* amorphous InGaZnO₄ (a-InGaZnO₄), O atom (bonded to 2 In, 1 Ga and 1 Zn; 3.86 Å from the defect) at an O vacancy holding two H (charge +2; as one H on metal and a hydroxyl; the missing O was bonded to 1 In, 1 Ga and 1 Zn; nearest metals Ga at 1.8 Å, In at 2.4 Å, Zn at 2.5 Å, Zn at 3.0 Å and Ga at 3.6 Å): DFT-r2SCAN (remark: such values missed their lab check; a learned potential made the glass) C_Q(¹⁷O) 2.48 MHz, η_Q 0.66